Simulation summary

SOGGA gives Ru$_{2}$PtTi (space group P4/mmm, #123) an elastic Debye temperature of 465.0 K.
PBEsol gives PbB2ZrS5O (space group P1) a mean electron mass of 0.52 m_e.